First-principles data

aminated monoclinic HfO2(001) bearing 3.8 μ-NH2 and 3.8 μ-OH per nm², band of the scissor of NH2 bonded to two Hf (3 modes per cell) at the reacting site before the step N-H* + HfCl4 → N-HfCl3* + HCl, 1.1 nm² surface cell by r2SCAN+rVV10 (remark: not checked against measurements) => infrared intensity (per cell, field normal to the surface) 67 km/mol
trigonal Ta2N in P-3m1, trigonal, free-standing [2-1-10] nanowire (d = 1.15 nm), 24-atom Ta16N8 repeat unit, axial transport at 300 K by r²SCAN (remark: not checked against measurements; magnetic here, unlike the bulk, perhaps spuriously) => ballistic conductance 4.78 G₀, ballistic conductance per cross-sectional area 0.355 ×10¹⁵ S/m², ratio to the bulk's ballistic conductance per area 0.505, ratio to the bulk's conductivity (at the same constant relaxation time) 0.248, share of the ballistic conductance in the majority spin channel 52 %
a bilayer of SnSSe (Se-Sn-S from the bottom) on SnSe2 with its upper layer shifted 7/12 of the cell's long diagonal from AbC CbA stacking, sites lettered from the bottom, anions in capitals, strained to a common lattice, AbC AcB is at 1/3 by r2SCAN+rVV10 (remark: not checked against measurements) => energy relative to AbC AcB stacking 14.03 meV per unit cell, interlayer spacing between the facing atomic planes 3.233 Å, electrostatic potential step (vacuum above minus below) -306.4 mV
initially clean W(110) after adsorption of 1.2 I atoms per nm², reaction HI(g) → I(surface) + 1/2 H2(g), 0.85 nm² supercell by r2SCAN+rVV10 (remark: this method missed its lab check) => mean reaction energy (from zero up to this coverage) -2.71 eV
cubic NbC in Fm-3m, cubic, bound B–vacancy pair, with the vacancy on the Nb site,, B coordinated by 3 C, vacancy formation energy included, B from B2H6 releasing H2, removed Nb referenced to elemental Nb by r2SCAN+rVV10 on rescaled r2SCAN geometries (remark: not checked against measurements; the defect's cell may have distorted, which slightly raises its energy) => solution energy (without zero-point energy) 4.70 eV, solution energy (with zero-point energy from r2SCAN) 4.37 eV
reaction cyclo[CCCH2CHCHCHCHCH2]* → cyclo[CCCH2CHCHCHCHCH]* + H* on Al/Cu-terminated θ-CuAl2(101) by harmonic transition-state theory on r2SCAN+rVV10//rev-vdW-DF2 (remark: the same calculation in rev-vdW-DF2 missed its lab check on barriers) => log10 of the forward rate constant in s⁻¹ (200 °C) 3.7, log10 of the forward rate constant in s⁻¹ (300 °C) 5.5, log10 of the forward rate constant in s⁻¹ (400 °C) 6.8, log10 of the backward rate constant in s⁻¹ (300 °C, per site at unit coverages) 0.6
ZrSiO4 in I41/amd, Al on Si's site next to a vacancy of O, charge 0, spin 1/2, about Cs symmetry, nucleus: O with 1 Al at 1.71 Å and 2 Zr at 2.12 to 2.14 Å, 1.71 Å from the atom with the most spin by HSE06 (remark: the sign means little, as η is near 1) => quadrupole coupling eQVzz/h of ¹⁷O -2.34 MHz, field-gradient asymmetry η 0.94
polar orthorhombic (Pca21) ZrO2 with La on 6.25% of the cation sites and compensating vacancies on 1.56% of the O sites, (111) film at -3% biaxial strain, one quasi-random Zr30La2O63 cell, uniform polarization reversal with oxygen crossing the cation planes, through Pbcm by HSE06 on r2SCAN+rVV10 geometries => theoretical band gap (at the transition state) 4.7 eV
Si–N bond scission by aqueous HF/H3PO4 in the SiN_x model cluster SiH(OH)2-NHSiH3, associative mechanism, 3 additional explicit waters, preformed etchant complex at 1 mol/L by LC-ωPBE-D3(BJ)/SMD//B3LYP-D4 (remark: this method missed its lab check; the change with temperature is unreliable; ωB97M-V's Si-N barriers are far below those from measured etch rates) => log10 of the Eyring rate per bond in s⁻¹ (80 °C, 1 mol/L of preassociated etchant) 5.5, log10 of the Eyring rate per bond in s⁻¹ (160 °C, 1 mol/L of preassociated etchant) 4.9
periclase (MgO), N_O-Va_O pair, charge +2, spin 1/2, about C2 symmetry, nucleus: Mg with 4 O at 1.96 to 2.09 Å and 1 N at 2.07 Å, 2.07 Å from the atom with the most spin, mean of 2 alike by DD-PBE0 on HSE06 geometries (remark: the isotropic part lacks core polarization) => isotropic ²⁵Mg hyperfine coupling a 4.57 MHz, axial ²⁵Mg hyperfine coupling b (A∥ = a + 2b) -0.23 MHz
aqueous [NiF4(H2O)2]⁻/[NiF4(H2O)2]²⁻ couple by r2SCAN-D4/SMD//B3LYP-D4 with 12 explicit outer waters (remark: the method's mean absolute error on like measurements is 0.30 V; a species may have a lower form) => standard reduction potential vs SHE 1.65 V
intermediate along the RuF5 + Si2Cl6 → Ru(SiCl3)F4 + SiCl3F silylation pathway in the gas phase, quartet state, no reacting bonds besides the old Ru-F and the new Si-F by ωB97X-D3(BJ) => Si-F distance (bond that the reaction forms) 1.63 Å, Si-F Mayer bond order (bond that the reaction forms) 0.91
(101)-oriented alpha-cristobalite SiO2 with 4.9 Q3 Si-OH surface sites per nm², band of the free O-H stretch of hydrogen-bonded OH2 bonded to Y (one mode per cell) at the reacting site before the step Y-O-H* + HfCl4 → Y-O-HfCl3* + HCl (earlier: YCp3 binds at O-H and loses Cp as CpH, then H2O replaces the grafted group's Cp with OH, releasing CpH (twice)), 1.6 nm² surface cell by PBEsol (remark: such values missed their lab check in r2SCAN+rVV10; one OH had gained or lost an atom beforehand, which the equation doesn't show) => harmonic wavenumber 3709 cm-1
clean Ag(111) surface, Mo atom (in ClMoO2; bonded to 2 O and Cl, and to Ag of the surface) of the adsorbed product of the step MoO2Cl2 → MoO2Cl* + Cl*, adsorption density 0.87 nm⁻² by PBEsol ΔSCF on r2SCAN+rVV10 geometries (remark: its lab check passed, but had no case like this; its calibration, in a metal, may not carry over; the product may have lower forms; less sure for a transition metal in a compound) => core-level Mo 3d5/2 binding energy (from the Fermi level, calibrated to one measured line) 229.50 eV
*H2O + *Cl → *HCl + *OH on ZrAl3(110) (D0₂₃, Al-terminated) by harmonic transition-state theory on RPBE//rev-vdW-DF2 => log10 of the forward rate constant in s⁻¹ (200 °C, per site at unit coverages) 4.7, log10 of the forward rate constant in s⁻¹ (300 °C, per site at unit coverages) 6.0, log10 of the forward rate constant in s⁻¹ (400 °C, per site at unit coverages) 6.9, log10 of the backward rate constant in s⁻¹ (300 °C, per site at unit coverages) 8.5
monoclinic HfO2 of space group P21/c doped with Al (6.25% of cation sites) and Gd (6.25% of cation sites), compensated by vacancies on 3.12% of O sites, no applied stress, one SQS realization with cell contents Hf28Al2Gd2O62 by LDA => mean static permittivity (at fixed strain) 17.5, lowest principal static permittivity (at fixed strain) 15.6, middle principal static permittivity (at fixed strain) 17.5, highest principal static permittivity (at fixed strain) 19.3
Fe-substituted wurtzite GaN (4.17% cation-site substitution), no applied stress, one quasirandom Ga46Fe2N48 supercell, single-domain homogeneous reversal by way of the h-BN-type structure by r2SCAN+rVV10 => volume per cation site (at the transition state) 22.21 Å³, c/a ratio (at the transition state) 1.420, theoretical band gap (at the transition state) 1.5 eV
In-Ga-Zn oxide (amorphous, 3:1:1 metal atomic ratio), O atom (bonded to 4 In; 2.63 Å from the defect) at an O vacancy holding two H (charge +2; as one H on metal and a hydroxyl; the missing O was bonded to 2 In and 1 Ga; nearest metals Ga at 1.7 Å, In at 2.3 Å, In at 2.9 Å, In at 3.3 Å and Zn at 3.4 Å) by HSE06 on r2SCAN geometries (remark: such values missed their lab check; a learned potential made the glass; includes a lasting rearrangement of the glass; the sign means little, as η is near 1) => quadrupole coupling C_Q of ¹⁷O 2.06 MHz
amorphous oxide of In and Zn in the atomic ratio 2:1, O atom (bonded to 1 In and 2 Zn; 3.35 Å from the defect) at an O vacancy holding two H (charge +2; as one H on metal and a hydroxyl; the missing O was bonded to 4 In; nearest metals In at 1.9 Å, In at 2.4 Å, In at 2.5 Å, In at 2.9 Å and Zn at 3.5 Å) by HSE06 on r2SCAN geometries (remark: such values missed their lab check; a learned potential made the glass) => quadrupole coupling C_Q of ¹⁷O -1.99 MHz
Rh(CO)4 + NH3 abstraction channel of the gas-phase RhH(CO)4 + NH2 reaction by transition-state theory with Eckart tunneling on r2SCAN-D4//ωB97X-D3(BJ) (remark: not checked against measurements; overstated, as the saddle lies below the reactants) => log10 of the rate constant in cm³ molecule⁻¹ s⁻¹ (100 °C, high-pressure limit) -11.5, log10 of the rate constant in cm³ molecule⁻¹ s⁻¹ (200 °C, high-pressure limit) -11.7, log10 of the rate constant in cm³ molecule⁻¹ s⁻¹ (300 °C, high-pressure limit) -11.8, log10 of the rate constant in cm³ molecule⁻¹ s⁻¹ (400 °C, high-pressure limit) -11.8
bare Co(0001) surface, ordered monolayer of the phosphonic acid C11H26NO3P (R-PO(OH)2 → RPO3H* + ½ H2, R = 11-aminoundecyl) by BEEF-vdW on rev-vdW-DF2 geometries (remark: not checked against measurements; a small difference, which magnifies errors) => reaction energy per added molecule (on going from 3.17 to 3.81 per nm², negative if favourable) -0.4 eV, reaction energy per added molecule (on going from 3.81 to 4.76 per nm², negative if favourable) -4.0 eV
dissociation of adsorbed Mo(CH2CHCH2)4 into adsorbed Mo(CH2CHCH2)3(CH2CHCH) and H on O-precovered Mo(110) (11.4 O atoms per nm²), supercell area of 1.75 nm² by rev-vdW-DF2 (remark: this method missed its lab check on clean surfaces' barriers; the layer has a lower arrangement that the search missed; the layer rearranges into a higher form than its reference, and a lower one may exist; a lower path may have been missed) => activation barrier from the adsorbed reactant 1.45 eV, energy of the transition state relative to the gas-phase reactant 0.40 eV
missing arsenic atom near the interface of In0.5Ga0.5P coherently grown on GaAs(001), GaAs side of interface 1, depth 2.1 Å, 4 Ga first neighbours by r²SCAN (remark: one site in one model; the same calculation in HSE06 missed its lab check) => transition level above valence band of GaAs (+1/-1) 0.50 eV
gas-phase ion-pair formation e⁻ + Bi(NMe2)3 → Bi(NMe2)2⁻ + NMe2⁺ (rearranged) + e⁻ by r2SCAN-D4//ωB97X-D3(BJ) (remark: not checked against measurements) => thermochemical threshold energy at 0 K 6.52 eV